DFT results

PBE+D4 predicts that Ga3AsP2 [P4mm] has a calculated bandgap of 0.00 eV. optB88-vdW predicts that AuPTeI [Pmc2_1] has a DOS near EF (about ±0.4 eV) of 0.499 states/eV per atom. GGA-PBE gives Li2TaNbO6 [R-3] a calculated bandgap of 2.79 eV. r2SCAN meta-GGA predicts that a Ni substitutional on Co (NiCo) in fluorite-type CoSi2 [Fm-3m] (1 out of 8) has a DOS near EF (about ±0.4 eV) of 0.300 states/eV per atom.